Computed values

With binary-encounter-Bethe (BEB) theory on G0W0 levels//ωB97X-D3(BJ), we obtain for gaseous Co(acac)3 (name: tris(acetylacetonato)cobalt) (remark: not checked against measurements) a peak value of the total electron ionisation cross-section Q_ion of 52.7 Å² and an electron impact energy at maximum σ_ion of 82 eV.

With harmonic transition-state theory on RPBE//rev-vdW-DF2, we obtain for the reaction RuF5* → RuF4* + F* on Ru(0001) precovered with 11.8 F per nm² (1.02 nm² cell) (remark: an adsorbed state may be short-lived; the barrier may be too high, as the path starts above the reactants' lowest state; may be too fast, as any rise to the separated fragments isn't counted; the reactant is unbound in this method, so this means little) a log₁₀ of the forward rate constant kf (s⁻¹) at 200 °C of 9.3, a log₁₀ of the forward rate constant kf (s⁻¹) at 300 °C of 10.2 and a log₁₀ of the forward rate constant kf (s⁻¹) at 400 °C of 10.8.

Calculations on a nearest-neighbor Nb_Hf–Sn_Hf pair in monoclinic hafnia (in its lowest form at each charge) with DD-r2SCAN (remark: the supercell may bias an open shell's anisotropy; not checked against measurements) yield a lowest of the three principal elastic dipole components, charge -2, Fermi level pinned to the VBM (positive = lattice dilation) of 13.2 eV, a middle of the three eigenvalues of the elastic dipole P, charge state q = -2, Fermi level pinned at the VBM, P > 0 for expansion of 15.4 eV and a most positive principal value of the elastic dipole tensor for charge state -2, Fermi level pinned at the VBM (positive for an expansive defect) of 25.7 eV.

Calculations on In_Ga in α-gallium(III) oxide (R3̄c, rhombohedral) (neutral) with HSE06 (partly with r2SCAN force constants) + T-matrix (remark: not checked against measurements) yield a lowest phonon resonance frequency (sharp or broad resonance) in the scattering phase shifts of 4.1 THz.